First-principles data

| Crystal | Space group | System | Theory | Result |
|---|---|---|---|---|
| Fe2CoCu | Pmmm | - | LDA | density of states within about 0.2 eV of the Fermi level 1.016 states/eV per atom; mean Fermi velocity 2.659 10⁵ m/s; spin polarisation near the Fermi level -40.49 %; largest spin moment on one atom 2.456 μB |
| gamma-ZrH(101) surface | - | 10.9 Å thick | GGA-PBE | density of states within about 0.2 eV of the Fermi level 0.761 states/eV per atom |
| SbNbSe4 | P2/m | sheet, 2 layers | LDA | density of states within about 0.2 eV of the Fermi level 0.192 states/eV per atom |
| CrB | - | (001) thin film, ~9 Å thick, outermost Cr replaced by Mo | optB86b-vdW | density of states within about 0.2 eV of the Fermi level 0.771 states/eV per atom |
| GeSb | Fm-3m | (001) surface, 5.7 Å film | GGA-PBEsol | density of states within about 0.2 eV of the Fermi level 0.372 states/eV per atom |
| Ti | - | (10-10) thin film, ca. 11 Å thick | WC | density of states within about 0.2 eV of the Fermi level 1.335 states/eV per atom |
| Cu2GaBi(11-20) surface | P-6m2 | 6.1 Å thick | GGA-PBEsol | density of states within about 0.2 eV of the Fermi level 0.616 states/eV per atom |
| FePtNi2 | Pmmm | - | r²SCAN | density of states within about 0.2 eV of the Fermi level 0.774 states/eV per atom; mean Fermi velocity 3.395 10⁵ m/s; spin polarisation near the Fermi level -58.46 %; largest spin moment on one atom 3.143 μB |
| body-centered cubic Nb(001) surface | - | 6.6 Å thick | GGA-PBE | density of states within about 0.2 eV of the Fermi level 1.796 states/eV per atom |
| Co2C(100) surface | Pnnm | 10.8 Å thick | GGA-PBEsol | density of states within about 0.2 eV of the Fermi level 0.932 states/eV per atom; spin polarisation near the Fermi level -38.78 %; largest spin moment on one atom 0.852 μB |
| ZrTiGe2 | Amm2 | - | GGA-PBE | density of states within about 0.2 eV of the Fermi level 0.454 states/eV per atom; mean Fermi velocity 3.669 10⁵ m/s |
| HfTaNbC3 | Imm2 | - | GGA-PBE | density of states within about 0.2 eV of the Fermi level 0.292 states/eV per atom |
| Th2Ag | - | (101) film, about 9 Å thick, with Zn for the outermost Ag | r²SCAN | density of states within about 0.2 eV of the Fermi level 1.288 states/eV per atom |
| BaSi(001) surface | Cmcm | 10.2 Å thick | revPBE+D3(BJ) | density of states within about 0.2 eV of the Fermi level 0.699 states/eV per atom |
| Co2ZrSi2 | I4/mmm | - | GGA-PBEsol | density of states within about 0.2 eV of the Fermi level 0.512 states/eV per atom |
| CdZnO2(110) surface | P4/mmm | 9.1 Å thick | GGA-PBEsol | density of states within about 0.2 eV of the Fermi level 0.046 states/eV per atom |
| HfZrVTe6 | Cm | - | r²SCAN | density of states within about 0.2 eV of the Fermi level 0.364 states/eV per atom; spin polarisation near the Fermi level 47.56 %; largest spin moment on one atom 1.822 μB |
| RhCo | - | (100) thin film, approximately 8 Å in thickness, {0001}-oriented in the parent hexagonal frame, ruthenium in place of the outermost cobalt | GGA-PBE | density of states within about 0.2 eV of the Fermi level 1.528 states/eV per atom; spin polarisation near the Fermi level 8.24 %; largest spin moment on one atom 1.418 μB |
| NiSi | - | (001) thin film, ~9 Å thick, outermost Ni replaced by Ir | GGA-PBEsol | density of states within about 0.2 eV of the Fermi level 0.415 states/eV per atom |
| FeB(001) surface | Pnma | 9.9 Å thick | GGA-PBEsol | density of states within about 0.2 eV of the Fermi level 0.683 states/eV per atom; spin polarisation near the Fermi level -53.80 %; largest spin moment on one atom 1.982 μB |
| W2MoSi6 | C2/m | - | GGA-PBE | density of states within about 0.2 eV of the Fermi level 0.085 states/eV per atom |
| CrB-type MoB(001) surface | - | 9.2 Å thick | GGA-PBEsol | density of states within about 0.2 eV of the Fermi level 0.646 states/eV per atom |
| RhAl3(110) surface | P4/mmm | 6.0 Å thick | GGA-PBEsol | density of states within about 0.2 eV of the Fermi level 0.632 states/eV per atom |
| HfNb2TiC4(010) surface | C2/m | 4.7 Å thick | r²SCAN | density of states within about 0.2 eV of the Fermi level 0.500 states/eV per atom |
| Ta2AsP | P-6m2 | - | GGA-PBE | density of states within about 0.2 eV of the Fermi level 0.157 states/eV per atom; mean Fermi velocity 3.228 10⁵ m/s |
| HfTi2N3 | I4/mmm | - | GGA-PBEsol | density of states within about 0.2 eV of the Fermi level 0.360 states/eV per atom |
| Ni3Te2 | P21/m | (100) surface, 12.2 Å film | r²SCAN | density of states within about 0.2 eV of the Fermi level 0.895 states/eV per atom |
| ε-Ag3Sn | Pmmn | (100) surface, 7.2 Å film | WC | density of states within about 0.2 eV of the Fermi level 0.293 states/eV per atom |
| fcc Pd(111) surface | - | 4.5 Å thick | GGA-PBE | density of states within about 0.2 eV of the Fermi level 2.486 states/eV per atom |
| hexagonal close-packed Re(11-20) surface | - | 8.3 Å thick | r²SCAN | density of states within about 0.2 eV of the Fermi level 0.730 states/eV per atom |
| W2Mo3(100) surface | C2/m | 6.4 Å thick | GGA-PBE | density of states within about 0.2 eV of the Fermi level 1.032 states/eV per atom |
| η2-AlCu(100) surface | - | 10.9 Å thick | r²SCAN | density of states within about 0.2 eV of the Fermi level 0.270 states/eV per atom |